Computed values

Ni2SbTe2 in P63/mmc, r2SCAN structure | HSE06 + Boltzmann transport with a constant mean free path (remark: not checked against measurements; without dispersion, so weakly bound layers or chains may lie too far apart) | transverse orbital magnetoresistance Δρ/ρ (averaged over three axes, with field times mean free path at 100 T nm) 1.6 % | transverse orbital magnetoresistance Δρ/ρ (averaged over three axes, with field times mean free path at 1000 T nm) 47 % | longitudinal orbital magnetoresistance Δρ/ρ (averaged over three axes, with field times mean free path at 100 T nm) 0.44 % | longitudinal orbital magnetoresistance Δρ/ρ (averaged over three axes, with field times mean free path at 1000 T nm) 5.8 %
dissociative ionization of gaseous Pt(OH) to Pt + OH⁺ + 2 e⁻ by electron impact | ωB97M-V//ωB97X-D3(BJ) (remark: not checked against measurements; a ground state's spin is unsure) | thermochemical threshold energy at 0 K 15.90 eV